Simulation summary

crystal	symmetry	system	theory	result
TaAsO5	P4/n	-	HSE06 hybrid DFT	theoretical minimum direct energy gap 5.917 eV
ZrSn2S3Se3	P3m1, no. 156	P-for-S substitution (site 3 of 3), 1/12 substitution	DFT-LDA	total magnetic moment per cell 1 Bohr magnetons; largest single-site spin moment (m_max) 0.481 Bohr magnetons
YNbSi	P4/nmm, no. 129	-	DFT-LDA	near-Fermi-level density of states (DOS, window half-width ≈ 0.2 eV) 1.056 states/eV per atom
Ca2RuPt3Si4	P-4m2	neutral Ru-on-Pt antisite (5-fold site), 30-atom cell, from the pure elements	PET-OMAD-S (machine-learned potential)	E_f 1.1 eV